First-principles data

Compound & Space group & Theory & Result \\
\hline
KNa$_{4}$H$_{5}$ & C2/m, #12 & r2SCAN meta-GGA & zz component of the K electric-field-gradient tensor in its principal axis system 1.68 ×10²¹ V/m²; EFG asymmetry parameter η at the K site 0.66; K quadrupolar coupling magnitude 2.45 MHz; position of the highest-frequency peak in the potassium NQR spectrum 1.31 MHz \\
K$_{3}$Cu$_{3}$P$_{2}$ & R-3m, #166 & r2SCAN meta-GGA & average net Bader charge per K atom 0.76 e; average net Bader charge per Cu atom 0.00 e; average net Bader charge per P atom -1.14 e \\